Calculated properties

[PBEsol (partly with r2SCAN force constants) + T-matrix and Boltzmann transport] 4H-SiC in P63mc, Zn on Si's site, 4H polytype, hexagonal (h) Si site, charge -1, 1 unpaired electron, no free-carrier scattering, averaged over directions (remark: the same calculation in r2SCAN missed its lab check on dopants that give free carriers; the defect's scattering is probably a little low; leaves out scattering by the defect's spin or reorientation; rough, as its electronic state depends on the k-points; sensitive to a small gap between the defect's levels): κ_lat(300 K) at a defect concentration of 1×10¹⁷ cm⁻³ = 422 W m⁻¹ K⁻¹, lattice component of the thermal conductivity at 300 K with 1 × 10¹⁸ defects per cm³ = 399 W m⁻¹ K⁻¹, 300 K lattice thermal conductivity at a defect density of 1E19 cm-3 = 311 W m⁻¹ K⁻¹, lattice thermal conductivity (LTC) with 1 × 10^20 defects/cm^3 at T = 300 K = 168 W m⁻¹ K⁻¹